DFT results

We ran r²SCAN+rVV10 on Ba2ZnAs2 [Ibam] (at 300 K) and found that its median free path (heat carriers) is 23 nm, its median speed (heat carriers) is 1.8 km/s and its median lifetime (heat carriers) is 10 ps.

When rock-salt ZnO [Fm-3m] is calculated with DFT (r2SCAN), the isochoric specific heat at 298 K is 0.523 J/(g K).

We ran r²SCAN + spin-orbit coupling on conduction-band electrons in CaZrO3 (calcium zirconium oxide) [Cmcm] and found that its Seebeck coefficient at 900 K (doping 1e+18 per cm³) is -624 μV/K, its Seebeck coefficient at 900 K (doping 1e+19 per cm³) is -426 μV/K, its Seebeck coefficient at 900 K (doping 1e+20 per cm³) is -237 μV/K and its Seebeck coefficient at 900 K (doping 1e+21 per cm³) is -104 μV/K.

We ran r²SCAN + spin-orbit coupling on p-type carriers in Ba6Mg7F26 (barium magnesium fluoride) [Immm] (remark: The holes are so heavy that they may hop rather than move in bands, which the calculation assumes) and found that its Seebeck coefficient at 900 K (doping 1e+18 per cm³) is 816 μV/K, its Seebeck coefficient at 900 K (doping 1e+19 per cm³) is 618 μV/K, its Seebeck coefficient at 900 K (doping 1e+20 per cm³) is 420 μV/K and its Seebeck coefficient at 900 K (doping 1e+21 per cm³) is 224 μV/K.

We ran r²SCAN + spin-orbit coupling on BaSrPdO3 [C2/m] (remark: The undoped crystal's own electrons and holes change the coefficient by 10 μV/K or more up to 10¹⁹ per cm³ at 600 K and up to 10²⁰ at 900 K, and the second set's often at heavier doping and lower temperature too. Those values, of which some even have their sign reversed, hang on the gap, and on giving electrons and holes the same relaxation time. r2SCAN usually makes a gap too narrow. HSE06 gives these bands a gap of 2.01 eV) and found that its undoped conductivity over relaxation time (best conducting, 300 K) is 0.00053 ×10¹⁸ per Ω m s, its undoped conductivity over relaxation time (best conducting, 600 K) is 0.32 ×10¹⁸ per Ω m s, its undoped conductivity over relaxation time (best conducting, 900 K) is 3.3 ×10¹⁸ per Ω m s, its undoped conductivity over relaxation time (second, 300 K) is 3.3e-05 ×10¹⁸ per Ω m s, its undoped conductivity over relaxation time (second, 600 K) is 0.013 ×10¹⁸ per Ω m s and its undoped conductivity over relaxation time (second, 900 K) is 0.11 ×10¹⁸ per Ω m s.

We ran r²SCAN + spin-orbit coupling on p-type carriers in CsTmS2 (cesium thulium sulfide) [R-3m] and found that its Seebeck coefficient at 600 K (doping 1e+18 per cm³) is 656 μV/K, its Seebeck coefficient at 600 K (doping 1e+19 per cm³) is 459 μV/K, its Seebeck coefficient at 600 K (doping 1e+20 per cm³) is 271 μV/K and its Seebeck coefficient at 600 K (doping 1e+21 per cm³) is 131 μV/K.

When CoInTiS3 (cobalt indium titanium sulfide) [P2_1/m] (at 300 K) is calculated with r²SCAN+rVV10, the cubic forces at classical thermal displacements percent of harmonic is 21, the four phonon percent of heat carrying phonons scattering is 22 and the tunnelling percent of conductivity is 10.

When TaO2 (tantalum oxide) [I4_1/a] is calculated with r²SCAN + spin-orbit coupling (remark: The undoped crystal's own electrons and holes change the coefficient by 10 μV/K or more up to 10¹⁹ per cm³ at 600 K and up to 10²⁰ at 900 K, and the second set's often at heavier doping and lower temperature too. Those values, of which some even have their sign reversed, hang on the gap, and on giving electrons and holes the same relaxation time. r2SCAN usually makes a gap too narrow. HSE06 gives these bands a gap of 1.32 eV; The holes are so heavy that they may hop rather than move in bands, which the calculation assumes), the undoped carriers of each sign (600 K) is 1.6e+18 per cm³ and the undoped carriers of each sign (900 K) is 2.6e+19 per cm³.

We ran r²SCAN+rVV10 and r²SCAN on In2AsP [P-4m2] and found that its electron Frohlich coupling is 0.076, its electron polaron binding is 2.7 meV, its electron polaron mass is 0.043 m_e, its hole Frohlich coupling is 0.241, its hole polaron binding is 8.6 meV and its mean longitudinal polar phonon is 36 meV.

When stannite-type SnMgCu2Se4 is calculated with r²SCAN + spin-orbit coupling (remark: The undoped crystal's own electrons and holes change the coefficient by 10 μV/K or more up to 10¹⁸ per cm³ at 300 K, up to 10¹⁹ at 600 K and up to 10²⁰ at 900 K, and the second set's often at heavier doping and lower temperature too. Those values, of which some even have their sign reversed, hang on the gap, and on giving electrons and holes the same relaxation time. r2SCAN usually makes a gap too narrow. HSE06 gives these bands a gap of 0.91 eV), the undoped Seebeck coefficient (a, 300 K) is -249 μV/K, the undoped Seebeck coefficient (a, 600 K) is -112 μV/K, the undoped Seebeck coefficient (a, 900 K) is -74 μV/K, the undoped Seebeck coefficient (c, 300 K) is -278 μV/K, the undoped Seebeck coefficient (c, 600 K) is -140 μV/K and the undoped Seebeck coefficient (c, 900 K) is -98 μV/K.

We ran DFT (r2SCAN) on In4SiS4 [Cc] and found that its powder d is 20.0 pm/V, its largest d with pump and harmonic polarised alike is 37.5 pm/V and its Miller ratio is 0.019 pm/V.

When conduction-band electrons in MgHfN2 (magnesium hafnium nitride) [R-3m] is calculated with r²SCAN + spin-orbit coupling, the Seebeck coefficient at 900 K (doping 1e+18 per cm³) is -636 μV/K, the Seebeck coefficient at 900 K (doping 1e+19 per cm³) is -438 μV/K, the Seebeck coefficient at 900 K (doping 1e+20 per cm³) is -245 μV/K and the Seebeck coefficient at 900 K (doping 1e+21 per cm³) is -89 μV/K.

When wurtzite GaN [P63mc] is calculated with DFT (r2SCAN), the rms displacement along one axis at 298 K (Ga) is 0.058 Å and the rms displacement along one axis at 298 K (N) is 0.061 Å.

When karrooite (Ti2MgO5) [Cmcm] (at 600 K) is calculated with DFT (r2SCAN), the frequency below which heat is carried (50%) is 80 cm-1 and the frequency below which heat is carried (90%) is 316 cm-1.

When Ba3Zr2O7 (barium zirconium oxide) [I4/mmm] is calculated with DFT (r2SCAN), the rms displacement along one axis at 298 K (Ba) is 0.086 Å, the rms displacement along one axis at 298 K (Zr) is 0.058 Å and the rms displacement along one axis at 298 K (O) is 0.105 Å.

When CaNiSi2 (calcium nickel silicide) [Cmcm] is calculated with DFT (r2SCAN), the resistivity at 300 K is 19 μΩ cm.

We ran DFT (r2SCAN) on Ca2Ta2O7 [C2/m] (at 600 K) and found that its cubic forces at classical thermal displacements percent of harmonic is 21, its four phonon percent of heat carrying phonons scattering is 19 and its tunnelling percent of conductivity is 19.

When CaY2O4 (calcium yttrium oxide) [Cmcm] is calculated with DFT (r2SCAN), the calculated least direct gap is 3.81 eV.

We ran HSE06 + spin-orbit coupling on conduction-band electrons in Zn2TeSe [Cm] and found that its Seebeck coefficient at 900 K (doping 1e+18 per cm³) is -384 μV/K, its Seebeck coefficient at 900 K (doping 1e+19 per cm³) is -198 μV/K and its Seebeck coefficient at 900 K (doping 1e+20 per cm³) is -85 μV/K.

When CrCaP2O7 [P-1] (at 600 K) is calculated with r²SCAN+U, the lattice thermal conductivity within one 100 nm grain (a) is 1.5 W/(m K), the lattice thermal conductivity within one 100 nm grain (b) is 1.9 W/(m K) and the lattice thermal conductivity within one 100 nm grain (c) is 1.1 W/(m K).

When AcBrClF [R3m] (at 300 K) is calculated with r²SCAN+rVV10, the median free path (heat carriers) is 19 nm, the median speed (heat carriers) is 2.1 km/s and the median lifetime (heat carriers) is 7.2 ps.

When AgLaBaTeSe2 [Cmcm] is calculated with r²SCAN+rVV10 and r²SCAN, the electron Frohlich coupling is 2.48, the electron polaron binding is 47 meV, the electron polaron mass is 1.7 m_e, the hole Frohlich coupling is 1.94, the hole polaron binding is 36 meV and the hole polaron mass is 0.81 m_e.

When ZnAl2Te4 [P-42m] is calculated with r²SCAN and r²SCAN+rVV10, the refractive indices for light polarised (across c) is 2.721 and the refractive indices for light polarised (along c) is 2.731.

When NiPo [P6_3/mmc] is calculated with PBEsol + spin-orbit coupling, the resistivity rise at 300 K is 0.35 % per K, the resistivity at 77 K is 4.2 μΩ cm, the resistivity of 8nm wire along best of three axes at 300 K is 38 μΩ cm, the current weighted mean free path at 300 K is 6.2 nm, the Drude lifetime at 300 K is 9.9 fs and the electronic thermal conductivity by Wiedemann Franz at 300 K is 34 W/(m K).